DFT results

Formula, Symmetry, Method, Bulk modulus [GPa]
Mg₅HgS₂Se₂Te₂, "P1, #1", DFT (PBEsol), 46